{"compound": "Ni₃P (trinickel phosphide)", "space_group": "R3", "method": "r2SCAN", "current spin polarisation (positive for majority spin) [%]": 0.0, "smallest principal value of the plasma frequency tensor [eV]": 2.42, "plasma frequency maximized over polarization directions [eV]": 2.50, "bulk resistivity times mean free path, ρ_0λ [10⁻¹⁶ Ω m²]": 18.1, "resistivity times electron mean free path along the axis where the product is smallest [10⁻¹⁶ Ω m²]": 16.8, "resistivity times electron mean free path along the axis where the product is largest [10⁻¹⁶ Ω m²]": 18.8}
{"compound": "Sr₆AgInN₂", "space_group": "P6̄m2", "method": "r2SCAN", "current spin polarisation (positive for majority spin) [%]": 0.0, "smallest principal value of the plasma frequency tensor [eV]": 0.83, "plasma frequency maximized over polarization directions [eV]": 0.97, "bulk resistivity times mean free path, ρ_0λ [10⁻¹⁶ Ω m²]": 149.1, "resistivity times electron mean free path along the axis where the product is smallest [10⁻¹⁶ Ω m²]": 138.9, "resistivity times electron mean free path along the axis where the product is largest [10⁻¹⁶ Ω m²]": 174.5}
{"compound": "Zr₅FeSn₂", "space_group": "I4/mcm", "method": "r²SCAN+rVV10", "current spin polarisation (positive for majority spin) [%]": -26, "Fermi velocity (RMS average) [10⁵ m/s]": 2.68, "smallest principal value of the plasma frequency tensor [eV]": 1.62, "bulk resistivity times mean free path, ρ_0λ [10⁻¹⁶ Ω m²]": 23.1, "resistivity times electron mean free path along the axis where the product is smallest [10⁻¹⁶ Ω m²]": 11.6, "resistivity times electron mean free path along the axis where the product is largest [10⁻¹⁶ Ω m²]": 45.9}
{"compound": "CsW₃O₉", "space_group": "P6/mmm", "method": "r²SCAN+rVV10", "current spin polarisation (positive for majority spin) [%]": 0.0, "Fermi velocity (RMS average) [10⁵ m/s]": 8.04, "smallest principal value of the plasma frequency tensor [eV]": 2.83, "bulk resistivity times mean free path, ρ_0λ [10⁻¹⁶ Ω m²]": 31.6, "resistivity times electron mean free path along the axis where the product is smallest [10⁻¹⁶ Ω m²]": 18.4, "resistivity times electron mean free path along the axis where the product is largest [10⁻¹⁶ Ω m²]": 49.2}